decomposition of chemisorbed or physisorbed SiH₂I to surface-bound SiHI and H on Co/Si-terminated CoSi(100) by harmonic transition-state theory on r2SCAN+rVV10//rev-vdW-DF2 (remark: the same calculation in rev-vdW-DF2 missed its lab check on barriers; a bond is so stretched that an adsorbate may be little more than its pieces; the slab's lower magnetic state isn't used) → log10 of the backward rate constant in s⁻¹ (300 °C, per site at unit coverages) 12.8
the reaction Ta(CH3)3Cl2* + AlCl2* → Ta(CH3)3Cl* + AlCl3* on Al-terminated Al3Ta(110) by harmonic transition-state theory on rev-vdW-DF2 (remark: this method missed its lab check on barriers; the barrier may be too low, as DFT didn't follow the whole path; no saddle, as the path falls straight to the products) → log10 of the backward rate constant in s⁻¹ (300 °C, per site at unit coverages) -9.4
CH₃CH₂OH* + F* → CH₃CH₂O* + HF* on Ru(0001) by harmonic transition-state theory on r2SCAN+rVV10//rev-vdW-DF2 (remark: the same calculation in rev-vdW-DF2 missed its lab check on barriers) → log10 of the backward rate constant in s⁻¹ (300 °C, per site at unit coverages) 11.5
the reaction Mo(NH2)Cp2* → MoCp2(NH)* + H* on Mo/N-terminated β-Mo2N(001) by harmonic transition-state theory on optB88-vdW//rev-vdW-DF2 (remark: the same calculation in rev-vdW-DF2 missed its lab check on barriers; the program warned about an electronic state) → log10 of the backward rate constant in s⁻¹ (300 °C, per site at unit coverages) 1.9
dissociation of SiH₂F* into SiH₂* and F* on Si-terminated hexagonal MoSi₂(101̄1) by harmonic transition-state theory on RPBE//rev-vdW-DF2 (remark: the surface itself rearranges; further bonds break past the saddle) → log10 of the backward rate constant in s⁻¹ (300 °C, per site at unit coverages) 8.7
H transfer from adsorbed CH₃OH to adsorbed acac, giving Hacac* + CH₃O*, on Mo(110), Hacac: acetylacetone (enol), acac: acetylacetonate by harmonic transition-state theory on rev-vdW-DF2 (remark: this method missed its lab check on barriers) → log10 of the backward rate constant in s⁻¹ (300 °C, per site at unit coverages) 9.1
SiClI₂* dissociation to SiClI* + I* on Ni-terminated δ-Ni₂Si(100) (cell axes ordered b < a < c) by harmonic transition-state theory on RPBE//rev-vdW-DF2 (remark: an adsorbate has partly split; the path may not begin at the reactant's pose; no saddle was found on the path) → log10 of the backward rate constant in s⁻¹ (300 °C, per site at unit coverages) 7.1
AlH(CH₃)₂Cl(ads) + Ti(CH₃)Cl₂(ads) → Ti(CH₃)₂Cl₂(ads) + AlH(CH₃)Cl(ads) on Al-terminated γ-TiAl(110) by harmonic transition-state theory on RPBE//rev-vdW-DF2 (remark: close to its periodic image, so may depend on the cell's size; a lower path, on which other bonds change too, may exist; the barrier may be far too high, as the path may not begin at the reactant's lowest pose; only an estimate, as no saddle converged) → log10 of the backward rate constant in s⁻¹ (300 °C, per site at unit coverages) 0.9